First-principles data

At the r2SCAN meta-GGA level, Ga₂B₃N₃P₂ [#119] (at 3 GPa) (remark: doubtful: it relaxed to a cell whose proportions differ from the given one's by over 8%) shows a near-Fermi-level density of states (DOS, window half-width ≈ 0.2 eV) of 0.269 states/eV per atom. According to DFT (PBEsol), PdFeS₂ [#187] (-1% uniaxial strain along [0001]) has a near-Fermi-level density of states (DOS, window half-width ≈ 0.2 eV) of 0.854 states/eV per atom, a mean Fermi velocity ⟨vF⟩ of 2.451 10⁵ m/s, a spin polarisation in the vicinity of the Fermi level of -24.71 %, a largest single-site spin moment (m_max) of 0.889 μ_B, an atomic orbital magnetic moment (most magnetic element) of 0.051 μ_B and an E(ε) − E(0) of 1.404 meV per atom. According to DFT (PBEsol), Sn₂CuTe₃ [#71] (+2.4% uniaxial strain along [100]) has a near-Fermi-level density of states (DOS, window half-width ≈ 0.2 eV) of 0.390 states/eV per atom, an E(ε) − E(0) of 2.668 meV per atom and a longitudinal stress in uniaxial tension (+) or compression (−) of 1.315 GPa. According to r2SCAN+rVV10, Y2RuPt3Si4 [P-4m2] has a near-Fermi-level density of states (DOS, window half-width ≈ 0.2 eV) of 0.284 states/eV per atom. According to DFT-LDA, SnV₂ [#63] has a near-Fermi-level density of states (DOS, window half-width ≈ 0.2 eV) of 0.875 states/eV per atom. According to vdW-DF-C09, Ca2ZnIn2 [C2/m] has a near-Fermi-level density of states (DOS, window half-width ≈ 0.2 eV) of 0.564 states/eV per atom. When CrVO4 (Cmcm) is measured, the ordered moment is 2.1 μB (for Cr, 4.2 K). According to r2SCAN meta-GGA, chromium(III) vanadate (CrVO₄) [#65] (remark: doubtful) has a near-Fermi-level density of states (DOS, window half-width ≈ 0.2 eV) of 0.311 states/eV per atom, a spin polarisation in the vicinity of the Fermi level of 99.99 % and a largest single-site spin moment (m_max) of 2.551 μ_B. At the HSEsol level, Pt4MgGa5 [Cm] shows a near-Fermi-level density of states (DOS, window half-width ≈ 0.2 eV) of 0.211 states/eV per atom.